Computed values

ωB97X-D3(BJ) run on gaseous MoCl(CO)⁺, quintet, cation of: carbonylchloromolybdenum finished: zero-point energy correction = 0.234 eV
ωB97X-D3(BJ) run on gaseous IrCl(PF3)2, name: chlorobis(trifluorophosphine)iridium finished: zero-point energy correction = 0.654 eV
ωB97X-D3(BJ) run on gaseous C6HF5⁻, doublet, anion of: pentafluorobenzene finished: zero-point energy correction = 1.533 eV
ωB97X-D3(BJ) run on gaseous HNSi⁺, doublet, cation of: iminosilylene finished: zero-point energy correction = 0.338 eV
ωB97X-D3(BJ) run on gaseous In(O)Me⁺, doublet, cation of: methyloxoindium finished: zero-point energy correction = 1.024 eV, min. harmonic vib. freq. = 133 cm-1, highest harmonic vibrational frequency = 3206 cm-1
ωB97X-D3(BJ) run on gaseous HN3⁺, doublet, cation of: hydrazoic acid finished: zero-point energy correction = 0.534 eV
ωB97X-D3(BJ) run on gaseous RuMe4, name: tetramethylruthenium finished: zero-point energy correction = 3.913 eV
ωB97X-D3(BJ) run on gaseous IrClBr2⁺, quartet, cation of: dibromochloroiridium (remark: a ground state's spin is unsure) finished: zero-point energy correction = 0.084 eV
ωB97X-D3(BJ) run on gaseous Rh(O)H2⁺, triplet, rearranged, cation of: dihydridooxorhodium finished: zero-point energy correction = 0.469 eV
ωB97X-D3(BJ) run on gaseous GeF2Cl, name: chlorodifluorogermyl radical finished: zero-point energy correction = 0.153 eV
ωB97X-D3(BJ) run on gaseous SnH2(NMe2)2, name: bis(dimethylamido)dihydridotin finished: zero-point energy correction = 4.845 eV
ωB97X-D3(BJ) run on gaseous GaH2(OH2)⁻, singlet, in loosely held pieces, anion of: aquadihydridogallium finished: zero-point energy correction = 0.905 eV, min. harmonic vib. freq. = 100 cm-1, highest harmonic vibrational frequency = 3720 cm-1